Calculated properties

[DFT-PBE] GdFePt (Imma), +1.2% biaxial strain parallel to (001): longest center-to-vertex distance in the Gd coordination polyhedron = 3.342 Å, relative change in the (001) interplanar spacing = -1.215 %
[DFT-PBEsol] orthorhombic gadolinium scandium oxide, uniaxial [010] strain of +0.8%: longest center-to-vertex distance in the Gd coordination polyhedron = 2.881 Å, average transverse strain = -0.215 %
[DFT-PBEsol] GdGa (Cmcm): longest center-to-vertex distance in the Gd coordination polyhedron = 3.162 Å
[DFT-PBEsol] B-type gadolinium sesquioxide, -2.4% biaxial strain parallel to (001): longest center-to-vertex distance in the Gd coordination polyhedron = 2.691 Å, relative change in the (001) interplanar spacing = 1.634 %